With HSE06 hybrid DFT, we obtain for a Zr substitutional on Al adjacent to a Ca substitutional on Al in α-Al2O3 in No. 167 (charge +1, spin 1/2, about C1 symmetry, nucleus: Al with 6 O at 1.85 to 1.98 Å, 1.87 Å from the atom with the most spin) (remark: the isotropic part lacks core polarization) an isotropic ²⁷Al hyperfine coupling a of -11.6 MHz and an axial ²⁷Al hyperfine coupling b (A∥ = a + 2b) of 0.76 MHz.

With HSE06 hybrid DFT, we obtain for a Sb substitutional on N in wurtzite AlN (charge +1, spin 1/2, about C3v symmetry, nucleus: Al with 4 N at 1.88 to 1.90 Å, 3.56 Å from the atom with the most spin, mean of 6 alike) (remark: the isotropic part lacks core polarization) an isotropic ²⁷Al hyperfine coupling a of -2.33 MHz and an axial ²⁷Al hyperfine coupling b (A∥ = a + 2b) of 0.27 MHz.